We ran r2SCAN+rVV10 shifted to the HSE06 gap on C$_{12}$H$_{10}$I$_3$N$_2$Sb [P-1, No. 2] and found that its n(0) is 2.13, its high-frequency dielectric constant ε$_∞$ is 4.52, its refractive index n (λ = 589 nm) is 2.33, its long-wavelength birefringence is 0.205, its optical birefringence at 589 nm is 0.245 and its direct absorption onset at α = 1 μm⁻¹ is 2.35 eV. When Ca$_2$NiPdZn [Imm2, No. 44] is calculated with r2SCAN, the spectral width of the indefinite-permittivity range is 0.00 eV and the interband ε$_2$ averaged over 800–2500 nm is 25. We ran r2SCAN shifted to the HSE06 gap on Ag(AsF6)F [Pnma] and found that its n(0) is 1.64, its high-frequency dielectric constant ε$_∞$ is 2.69, its refractive index n (λ = 589 nm) is 1.78, its long-wavelength birefringence is 0.485, its optical birefringence at 589 nm is 0.760 and its direct absorption onset at α = 1 μm⁻¹ is 3.00 eV. When NbPtGa2 [P4/mmm] is calculated with r2SCAN, the K$_0$ is 177 GPa. When Sr$_2$La$_2$CoFeO$_8$ [Pm, No. 6] is calculated with r2SCAN+U, the average net Bader charge per Sr atom is 1.58 e, the average net Bader charge per La atom is 2.11 e, the average net Bader charge per Co atom is 1.52 e, the average net Bader charge per Fe atom is 1.88 e and the average net Bader charge per O atom is -1.35 e. We ran r2SCAN on Zr$_3$Co$_8$Ga [P3m1, No. 156] and found that its E$_{form}$ is -0.21 eV/atom. We ran r2SCAN on CaCoGe$_2$ [Cmcm, No. 63] and found that its orbital-resolved DOS at E$_F$ for Ca 3d (eV⁻¹ per Ca atom) is 0.32, its orbital-resolved DOS at E$_F$ for Co 3d (eV⁻¹ per Co atom) is 1.00, its orbital-resolved DOS at E$_F$ for Ge 4s (eV⁻¹ per Ge atom) is 0.043 and its orbital-resolved DOS at E$_F$ for Ge 4p (eV⁻¹ per Ge atom) is 0.34. When MgGa2Cl6 [C2/c] is calculated with r2SCAN+rVV10, the per-atom electron population of the occupied Ga(4s) states is 1.0, the occupied Ga 4s band center relative to the valence band maximum is -6.25 eV, the per-atom electron population of the occupied Ga(4p) states is 1.6, the per-atom electron population of the occupied Cl(3p) states is 5.5 and the occupied Cl 3p band center relative to the valence band maximum is -1.92 eV. We ran HSE06 on Ca$_2$IrPtN [P4/mmm, No. 123] and found that its calculated bandgap is 0.00 eV. When CuH [P63mc] is calculated with r2SCAN, the Cu-site V$_{zz}$ is 0.48 ×10²¹ V/m², the Cu quadrupolar asymmetry parameter η$_Q$ is 0.00, the Cu quadrupolar coupling constant C$_Q$ (absolute value) is 2.55 MHz, the highest Cu NQR frequency is 1.28 MHz, the H-site V$_{zz}$ is -0.041 ×10²¹ V/m² and the H quadrupolar asymmetry parameter η$_Q$ is 0.00. We ran r2SCAN+U+rVV10 shifted to the HSE06 gap on Cs$_2$KMn$_3$Cl$_9$ [R3m, No. 160] and found that its refractive index perpendicular to the c axis at 589 nm is 1.76 and its refractive index for 589 nm light polarised parallel to the c-axis is 1.78. When C14H19NO3S [P-1] is calculated with HSE06, the calculated smallest direct gap is 4.89 eV and the calculated SOC-corrected band gap is 4.89 eV. When La$_2$IrPd$_3$Sb$_4$ [P-4m2, No. 115] is calculated with r2SCAN, the electronic density of states at the Fermi level N(E$_F$) is 0.44 per eV per atom. When Ba2TmMoO6 [I4/mmm] is calculated with r2SCAN+U, the electron effective mass m* is 0.90 m0. When CsLuFeO$_3$ [Cmcm, No. 63] is calculated with r2SCAN+U, the electron effective mass m* is 0.92 m0. We ran r2SCAN on Cu$_2$C$_3$S$_3$ [P-1, No. 2] and found that its per-atom electron population of the occupied Cu(3d) states is 9.7, its Cu 3d-band center vs. E$_F$ (occupied states) is -2.68 eV, its per-atom electron population of the occupied C(2p) states is 3.0, its per-atom electron population of the occupied S(3p) states is 4.4 and its S 3p-band center vs. E$_F$ (occupied states) is -4.34 eV.